First-principles data

[hybrid DFT (HSE06)] B1 MgO, boron–boron defect pair (B(Mg)–B(Mg)), charge +1, spin 1/2, about C2 symmetry, nucleus: Mg with 6 O at 2.00 to 2.15 Å and 1 B at 2.43 Å, 2.43 Å from the atom with the most spin, mean of 2 alike (remark: this charge is never the stable one; the isotropic part lacks core polarization): ²⁵Mg principal hyperfine coupling constant of smallest magnitude = -0.86 MHz, principal value of A(²⁵Mg) with the second-largest magnitude = -0.91 MHz, principal value of A(²⁵Mg) with the greatest magnitude = -1.36 MHz
[LAK on r2SCAN geometries] a-InGaZnO (In:Ga:Zn = 1:3:2), Zn atom (bonded to 5 O; 3.46 Å from the defect) at interstitial H (charge -1; as H on metal; nearest metals Ga at 1.6 Å, Zn at 2.3 Å, Zn at 2.4 Å, Ga at 2.7 Å and Zn at 3.1 Å) (remark: such values missed their lab check; a learned potential made the glass; usually not the lowest form at this charge): nuclear quadrupole coupling constant C_Q of ⁶⁷Zn = -19.1 MHz
[rev-vdW-DF2] dissociation of adsorbed Ir(CH2CHCH2)3 into adsorbed Ir(CH2CHCH2)2(CH2CCH2) and H on CH2CHCH2-precovered Ir(111) (3.1 CH2CHCH2 per nm²), 1.61 nm² cell: breaking C-H bond distance at the TS = 1.66 Å, ν‡ (magnitude of the imaginary frequency, fixed slab) = 401 cm^-1, Bader charge on the adsorbate in the transition state (net) = -0.01 e, change in forward activation energy on including zero-point energy = -0.16 eV
[hybrid DFT (HSE06)] a-ZrO2-coated a-Al2O3, O atom (bonded to 1 H at 0.97 Å and 3 Zr at 2.18 to 2.31 Å; bonded to the added H; 4.0 Å into the amorphous ZrO2 from the interface) at interstitial H (charge +1; 4.1 Å into the amorphous ZrO2 from the interface) in a stack (remark: one small model of the interface): ground-state IAO charge of O = -0.77 e
[HISS] rutile TiO2 (P42/mnm), Re on Ti's site, net spin 1 μB at charge +2 and 2 μB at charge +1, in a metastable form at charge +1 (remark: depends on the cell's size): generalized coordinate change ΔQ, charge states +2/+1 = 1.89 amu^½ Å, largest atom displacement on changing charge state, +2/+1 = 0.10 Å
[r2SCAN on HSE06 geometries] monoclinic HfO2 (P21/c), Ti on Hf's site next to interstitial Li, charge 0, spin 1/2, about C1 symmetry, nucleus: O with 1 Ti at 2.12 Å and 3 Hf at 2.13 to 2.22 Å, 2.12 Å from the atom with the most spin: oxygen-17 quadrupole coupling constant (QCC) = 0.87 MHz, spin density integrated over the atom's Voronoi cell = 0.014 electrons
[hybrid DFT (HSE06)] wurtzite GaN (P63mc), Mg on Ga's site next to Zn on Ga's site, net spin 1 μB at charge -1 and 0 μB at charge -2 (remark: the pair isn't bound at some charges; such values missed their lab check): E_rel (q = -1, from the q = -2 geometry) = 0.40 eV, dimensionless Huang–Rhys coupling constant S for the defect relaxing in charge state -1 from its charge -2 geometry = 9.4, ħΩ (charge -1, -1/-2 configuration coordinate) = 32 meV, E_rel (q = -2, from the q = -1 geometry) = 0.53 eV, dimensionless Huang–Rhys coupling constant S for the defect relaxing in charge state -2 from its charge -1 geometry = 11, ħΩ (charge -2, -1/-2 configuration coordinate) = 39 meV
[PBEsol on HSE06 geometries] diamond cubic Si (Fd-3m), Bi on Si's site next to interstitial Si, charge 0, spin 1/2, about Cs symmetry, nucleus: Si with 4 Si at 2.29 to 2.36 Å, 3.69 Å from the atom with the most spin, mean of 2 alike: spin density integrated over the atom's Voronoi cell = 0.018 electrons
[r2SCAN with HSE06 band edges] O3 Pb1 Zr1 (Pbam), chromium dopant on a zirconium site, in the growth that favours it most, with chemical potentials relative to the elements of -3.9 eV for Cr and -8.27 eV for Zr (remark: not checked against measurements): charge-state +2 formation energy (EF at the VB maximum) = -1.01 eV, charge-state +1 formation energy (EF at the VB maximum) = -0.14 eV, charge-state 0 formation energy (EF at the VB maximum) = 0.90 eV, charge-state -1 formation energy (EF at the VB maximum) = 2.12 eV, charge-state -2 formation energy (EF at the VB maximum) = 6.07 eV, charge-state -3 formation energy (EF at the VB maximum) = 9.95 eV
[rev-vdW-DF2] reaction ScCl3* + SiCl3* → ScCl2* + SiCl4* on Sc/Si-terminated ScSi(010) (axes c < a < b) (remark: this method missed its lab check; only an estimate, as no saddle converged; a reactant or product has no intact minimum; further bonds break past the saddle): activation energy Ea (reference: reactants adsorbed separately) = 4.16 eV
[r2SCAN+rVV10] bare β-Ga2O3(010), etch step COF2(g) → COF (on 1 Ga and 1 O) + F (on 2 Ga), with the surface's Ga-O parted (COF2 breaking its C-F bond), 1.37 nm² cell (remark: the surface is metastable, as it has a lower form; charges from the smooth valence density): total Bader charge Q of the gas-derived atoms in the adsorbed-product structure = -0.16 e
[r2SCAN+rVV10] one H atom on free-standing monolayer h-BN with a four-atom hole (one B and its three neighbours) (remark: barely checked against measurements): energy required to remove the atom from its most stable site to the free-atom state = 1.82 eV, energy relative to ½ H2, at its deepest site = 0.51 eV, lowest-energy-site energy relative to adsorption on the pristine layer = -1.75 eV
[G0W0@ωB97X-D3(BJ)//ωB97X-D3(BJ)] gaseous ZnEt(NH2), name: amido(ethyl)zinc: binding energy of the occupied level numbered 1 from the HOMO, degenerate sets counted once = 9.0 eV
[RPBE//rev-vdW-DF2] the reaction Ti(N(CH3)2)3(NH3)(Cp)* → Ti(N(CH3)2)3(Cp)* + NH3* on N/Ti-terminated TiN(100) (remark: this method puts whole depositions too far uphill): reaction energy at infinite separation of the adsorbed species = -0.40 eV
[PBEsol with a finer k-mesh on r2SCAN+rVV10 geometries] a shorted capacitor of polar (Pca21) ZrO2 (001) between Mo(110) electrodes, 8 cation planes thick, bcc Mo strained to fit the film, abrupt single-domain model, polarization counted from cubic fluorite, with 1 O added for each outermost cation at its top interface, polarized away from the top interface (remark: not checked against measurements; an energy is sensitive to the k-mesh; includes any change in the interface's reconstruction): energy relative to the stoichiometric interface (O2 reference at 0 K, uncorrected) = -3.78 eV per O added
[transition-state theory on RPBE//r2SCAN+rVV10] Ni (111) surface, no adsorbates, etch step CF4(g) → CF3 (on 1 Ni) + F (on 3 Ni) (CF4 breaking its C-F bond), 0.83 nm² cell (remark: not checked against measurements): log10 of the rate per vacant site in s⁻¹ for barrier crossing from the gas phase, 1 Torr and 25 °C = -30.4, log10 of the rate per vacant site in s⁻¹ for barrier crossing from the gas phase, 1 Torr and 250 °C = -15.6, log10 of the rate per vacant site in s⁻¹ for barrier crossing from the gas phase, 1 Torr and 600 °C = -7.5
[RPBE at r2SCAN's lattice] ZnTe (F-43m), interstitial H, charge +1, C3v symmetry: H–Te bond length at the defect (64-site supercell, single k-point) = 1.697 Å
[DFT (r2SCAN)] amorphous ternary oxide containing indium and gallium in a mole ratio of 2 to 1, In atom (with a share of the trapped electrons; neighbours O at 2.13, 2.17, 2.24 and 2.40 Å; nearest metal Ga at 2.99 Å; 4.08 Å from the defect) at interstitial H (charge -1; as a hydroxyl; nearest metals In at 2.4 Å, In at 2.5 Å, In at 2.5 Å, In at 2.9 Å and Ga at 3.2 Å) (remark: not checked against measurements; a learned potential made the glass; it may ionize in a larger cell; metals trap two of the electrons, and in HSE06 such forms are almost never as stable as charge +1; includes a lasting rearrangement of the glass; without the cell's charged background, about 0.2 eV higher per unit of positive charge; with the core hole its sign may differ): In 1s binding energy shift without final-state effects, relative to the In average in the defect-free film = 0.00 eV, initial-state indium 1s core-electron binding energy minus that of the same atom without the defect = 0.13 eV
[r2SCAN+rVV10 with HSE06 band edges] Bi1 Sb1 Te3 (P2/m), gallium dopant on a bismuth site, an ordered alloy (remark: a further charge may be stable; this method missed its lab check): maximum stable charge state = 0.00 e
[DFT (r2SCAN)] amorphous Ga-Zn oxide (Ga:Zn = 2:1), Ga atom (bonded to 4 O; 3.79 Å from the defect) at an O vacancy (charge +2; the missing O was bonded to 2 Ga and 1 Zn; nearest metals Zn at 2.2 Å, Ga at 2.7 Å, Ga at 3.3 Å, Ga at 3.5 Å and Zn at 3.5 Å) (remark: such values missed their lab check; a learned potential made the glass): quadrupole interaction constant C_Q of the ⁷¹Ga nucleus = 22.4 MHz, asymmetry parameter η of the electric field gradient tensor = 0.86
[hybrid DFT (HSE06)] zinc-blende GaP, chromium dopant on a gallium site, in its lowest form at each charge (remark: not checked against measurements): lowest of the three principal elastic dipole components, charge -1, Fermi level pinned to the VBM (positive = lattice dilation) = -1.7 eV, intermediate principal value of the elastic dipole tensor (positive = expansive) for charge state -1, Fermi level at the VBM = 3.2 eV, maximum eigenvalue of the elastic dipole tensor Pij for q = -1 and EF = E_VBM (positive = expansive) = 3.2 eV
[r2SCAN+rVV10] HNMe2 adsorbed on bare TaC(100), coverage 0.78 per nm², intact: adsorption-induced deformation energy of the surface = 0.12 eV, E_def(adsorbate) = 0.03 eV, interaction energy (E_int) of the distorted fragments, adsorbate and surface = -1.57 eV, nonlocal dispersion component of E_ads = -0.35 eV
[r2SCAN+rVV10] a-SiC:H (42 at.% H, Si40C44H60), reaction Si-H + HBr → Si-Br + H2 of one molecule with one Si-H bond, at one 1.48 Å bond picked as typical, with the attacked Si bonded to 1 H and 3 C, and the leaving H to 1 Si, before the molecule comes (remark: the glass is a bond-switching model): net atomic charge on the attacked Si (Bader) = 2.75 e, Bader charge on the leaving H atom = -0.66 e
[RPBE] Ni2Si (Pnma), Co2Si-type structure, axes b < a < c, in shear on (010) along [100], other stresses relaxed: shear component of the Cauchy stress at an imposed shear strain of 1.4% = 0.95 GPa, shear component of the Cauchy stress at an imposed shear strain of 3.5% = 2.34 GPa, shear component of the Cauchy stress at an imposed shear strain of 7% = 4.27 GPa, shear component of the Cauchy stress at an imposed shear strain of 10.5% = 5.39 GPa, shear component of the Cauchy stress at an imposed shear strain of 14% = 5.70 GPa, shear component of the Cauchy stress at an imposed shear strain of 17.5% = 5.86 GPa